TlAuBr3 (Cmc21); r²SCAN+rVV10; bare Drude plasma energy: 2.88 eV; lowest bare plasma energy over all polarisations: 0.17 eV; lowest-energy plasmon: 17.24 eV; interband transition threshold: 1.78 eV; opaque-surface solar absorptance α_sol: 69 %; light transmittance τv of a 10 nm layer: 76 %